Calculated properties

With r2SCAN, we obtain for Mg₁₁La (No. 141) a wavelength of the reflectance dip of 520 nm and a R at the reflectance dip of 73 %.

Calculations on TiMg₃₀CuO₃₂ (No. 123) with r²SCAN+U yield an E(VB) − E(VB−1) in the spin channel of the valence-band maximum of 0.21 eV and a separation of the valence-band edges of the two spin channels of 0.01 eV.

Calculations on Zn2Si2AsP3 (C2) with HSE06 yield a theoretical minimum vertical gap between the valence and conduction bands of 1.90 eV and a bandgap calculated with spin–orbit coupling (SOC) of 1.88 eV.

Calculations on C14H10ClN3Pt (C2/c) with r²SCAN+rVV10 shifted to the HSE06 gap yield a RI (long-wavelength limit) of 2.06, a high-frequency dielectric constant of 4.25, an index of refraction at 589 nm of 2.25, a Δn (long-wavelength limit) of 0.737, a Δn(589 nm) of 1.030 and a lowest photon energy with direct absorption coefficient α_dir ≥ 1 μm⁻¹ of 2.64 eV.

With r2SCAN, we obtain for UMg₃N₄ (No. 139) an enthalpy of formation of -1.31 eV atom⁻¹.

Calculations on Sr3Pd8Au (R-3m) with r2SCAN yield a ρλ along the worst axis of 54.7 ×10⁻¹⁶ Ω m².

With r2SCAN, we obtain for IrGaSe₃ (No. 62) an energy above the convex hull of 0.0 meV atom⁻¹, a cohesive energy of 4.05 eV atom⁻¹, a density ρ of 6.74 g/cm3 and a spin-orbit-corrected formation energy per atom of -0.539 eV atom⁻¹.

With r2SCAN, we obtain for ScMgZr2O (P4/mmm) a CIE L* of 76, a CIELAB a* of 1, a CIELAB b* (+ yellow, − blue) of 0.00 and a metric chroma C*_ab of 1.

Calculations on Cs3BiF6 (P21/c) with r2SCAN yield an average volume of cesium atoms by Bader partitioning of 37.4 Å³, an average volume of bismuth atoms by Bader partitioning of 17.7 Å³ and an average volume of fluorine atoms by Bader partitioning of 18.9 Å³.

With r2SCAN, we obtain for Pt₂Ni₁₂Ge₇ (No. 174) a Drude plasma energy ħΩ_p of 3.97 eV, an rms band velocity at the Fermi level of 4.56 ×10⁵ m/s, a product of resistivity and mean free path of 14.9 ×10⁻¹⁶ Ω m², a minimum plasma frequency of 3.68 eV, a largest principal value of ω_p of 4.50 eV and a resistivity × MFP along the best axis of 10.2 ×10⁻¹⁶ Ω m².

Calculations on YNiIrSi2 (I-4m2) with r2SCAN yield an abs(m_spin) on Ni (SOC) of 0.40 μ_B.

Calculations on AuBi₃Se₂ (No. 164) with r²SCAN+rVV10 yield an average volume per atom of 27.8 Å³/atom.